We ran HSE06 on r²SCAN geometries on ZnO:V (P63mc, [V] = 1.2×10²¹ cm⁻³, 2.78% of Zn sites) (periodic charge-neutral doping, pristine r2SCAN lattice constants, SOC not included) (remark: this method missed its lab check) and found that its conductivity effective mass along c (pristine host, rigid-band model, same electron density) is 0.435 m₀ and its optical effective mass normal to c of the undoped host at the same electron density in the rigid-band approximation is 0.453 m₀.

When α-Ga2O3 (R-3c) with Ge on 1.56% of the Ga sites (6.5×10²⁰ cm⁻³) (periodic array of neutral dopants, at the undoped r2SCAN lattice, no spin-orbit coupling) is calculated with DFT (r2SCAN) (remark: the same calculation in HSE06 missed its lab check), the conductivity effective mass along c (pristine host, rigid-band model, same electron density) is 0.385 m₀ and the optical effective mass normal to c of the undoped host at the same electron density in the rigid-band approximation is 0.368 m₀.